{"formula": "Cu(CF3C(O)CC(CF3)O) adsorbed on Al/Cu-terminated η2-CuAl(001) (axes b < c < a)", "xc": "rev-vdW-DF2", "shortest Cu–Al bond length between adsorbate and surface [angstrom]": 2.41, "nearest-neighbor distance from adsorbate Cu to surface Cu [angstrom]": 2.53, "shortest O–Al bond length between adsorbate and surface [angstrom]": 1.84, "shortest C–Al bond length between adsorbate and surface [angstrom]": 2.11, "length of the longest O-C bond within the adsorbed species [angstrom]": 1.34, "d_max(C-C) within the adsorbate [angstrom]": 1.53}